Calculated properties

Within transition-state theory on r2SCAN+rVV10, the reaction [CHO2]* + Mo(CO)6 → [CHO2]Mo(CO)5* + CO at a full inhibitor layer of HCOOH (bound by HCOOH + OH* → CHO2* + H2O; 4.1 per nm²), less one molecule per cell, on amorphous SiO2 with 4.1 OH/nm² (cell footprint 1.45 nm², gas pressure set to 10 Pa) (remark: not checked against measurements; from a constrained structure, not a true saddle; one patch of a glass that a learned potential made; the slab has a lower form; with estimated vibrations) is found to have a Arrhenius activation energy of the reaction from the adsorbed state (250 °C) of 1.53 eV, a log10 of the prefactor of the reaction from the adsorbed state in s⁻¹ (250 °C) of 13.0, a log10 of the rate constant of the reaction from the adsorbed state in s⁻¹ (250 °C) of -1.8, a log10 of the reverse rate constant in s⁻¹ (250 °C) of 7.1 and a log10 of the reaction probability per collision (250 °C) of -10.8. Within transition-state theory on r2SCAN+rVV10, the reaction AlMe3 → AlMe2* + Me* (AlMe3 = trimethylaluminium) at a full inhibitor layer of butanethiol (bound by BuSH → C4H9S* + ½ H2; 5.7 per nm²) on clean Ru(0001) surface (cell footprint 1.57 nm², gas pressure set to 10 Pa) (remark: not checked against measurements; from a constrained structure, not a true saddle; the inhibitors move aside, over an unknown barrier; the top may be a constrained point on the way into the layer; with estimated vibrations) is found to have a Arrhenius activation energy of the reaction from the adsorbed state (250 °C) of 1.69 eV, a log10 of the prefactor of the reaction from the adsorbed state in s⁻¹ (250 °C) of 10.9, a log10 of the rate constant of the reaction from the adsorbed state in s⁻¹ (250 °C) of -5.4, a log10 of the reverse rate constant in s⁻¹ (250 °C) of 1.0 and a log10 of the forward rate per site in s⁻¹, ignoring the reverse reaction (250 °C) of -13.6. Within transition-state theory on r2SCAN+rVV10, the reaction [C5H7O2]* + Ru(dmbd)(CO)3 → [C5H7O2]Ru(dmbd)(CO)2* + CO (Ru(dmbd)(CO)3 = tricarbonyl(2,3-dimethylbutadiene)ruthenium) at a full inhibitor layer of acetylacetone (enol) (bound by Hacac + NH2* → C5H7O2* + NH3; 3.4 per nm²) on amorphous Si3N4 with 4.3 NH2 and 4.3 NH per nm² (1.16 nm² cell, gas at 10 Pa) (remark: not checked against measurements; an unconfirmed saddle; its edge-sharing tetrahedra may be unusually reactive; one patch of a glass that a learned potential made; the slab has a lower form; with estimated vibrations) is found to have a Arrhenius activation energy of the reaction from the adsorbed state (250 °C) of 1.57 eV, a log10 of the prefactor of the reaction from the adsorbed state in s⁻¹ (250 °C) of 14.2, a log10 of the rate constant of the reaction from the adsorbed state in s⁻¹ (250 °C) of -0.9, a log10 of the reverse rate constant in s⁻¹ (250 °C) of 8.0 and a log10 of the reaction probability per collision (250 °C) of -14.8. The reaction SiMe3(NMe2) → SiMe3* + NMe2* (SiMe3(NMe2) = (dimethylamino)trimethylsilane) on bare a-Al2O3 (cell footprint 1.11 nm², gas pressure set to 10 Pa) was studied in transition-state theory on r2SCAN+rVV10 (remark: this method missed its lab check on sticking probabilities; one patch of a glass that a learned potential made), where its Arrhenius activation energy of the reaction from the adsorbed state (250 °C) equals 0.40 eV, its log10 of the prefactor of the reaction from the adsorbed state in s⁻¹ (250 °C) equals 12.1, its log10 of the rate constant of the reaction from the adsorbed state in s⁻¹ (250 °C) equals 8.3, its log10 of the reverse rate constant in s⁻¹ (250 °C) equals 4.7 and its log10 of the forward rate per site in s⁻¹, ignoring the reverse reaction (250 °C) equals 4.3. Within transition-state theory on optB88-vdW//r2SCAN+rVV10, the reaction [C4H10N]* + MoCl5 → Cl* + [C4H10N]MoCl4 at a full inhibitor layer of butylamine (bound by BuNH2 → C4H10N* + ½ H2; 6.1 per nm²) on bare W(110) (1.48 nm² cell, gas at 10 Pa) (remark: not checked against measurements; each molecule is taken to wait as the bound ion; from a constrained structure, not a true saddle; the adsorbed precursor is ionized, so this holds only at about one per cell; the top may be a constrained point on the way into the layer; with estimated vibrations) is found to have a Arrhenius activation energy of the reaction from the adsorbed state (400 °C) of 2.03 eV and a log10 of the rate constant of the reaction from the adsorbed state in s⁻¹ (400 °C) of -3.0. The reaction O-H* + Hf(MeCp)2Me(OMe) → O-Hf(MeCp)2Me* + MeOH (Hf(MeCp)2Me(OMe) = methoxo(methyl)bis(methylcyclopentadienyl)hafnium) on amorphous HfO2 with 6.7 OH/nm² (cell footprint 1.19 nm², gas pressure set to 10 Pa) was studied in transition-state theory on ωB97M-V//r2SCAN+rVV10 (remark: r2SCAN+rVV10 missed its lab check on sticking probabilities; a lower path may exist; one patch of a glass that a learned potential made), where its Arrhenius activation energy of the reaction from the adsorbed state (250 °C) equals 0.94 eV, its log10 of the rate constant of the reaction from the adsorbed state in s⁻¹ (250 °C) equals 2.4, its log10 of the reverse rate constant in s⁻¹ (250 °C) equals 10.4 and its log10 of the reaction probability per collision (250 °C) equals -2.4. Within transition-state theory on rev-vdW-DF2//r2SCAN+rVV10, the reaction HfCp(NMe2)3 → C11H22HfN3* + H* (by C-H scission; HfCp(NMe2)3 = (cyclopentadienyl)tris(dimethylamido)hafnium) at a full inhibitor layer of methanesulfonic acid (bound by MeSO3H → CH3SO3* + ½ H2; 5.4 per nm²) on clean Cu(111) surface (cell footprint 1.48 nm², gas pressure set to 10 Pa) (remark: not checked against measurements; a spectator ligand has slipped on or left its metal; an unconfirmed saddle; the inhibitors move aside, over an unknown barrier; the reference layer relaxed to a lower form; with estimated vibrations) is found to have a Arrhenius activation energy of the reaction from the adsorbed state (250 °C) of 1.83 eV, a log10 of the rate constant of the reaction from the adsorbed state in s⁻¹ (250 °C) of -4.9, a log10 of the reverse rate constant in s⁻¹ (250 °C) of 1.9 and a log10 of the reaction probability per collision (250 °C) of -19.0.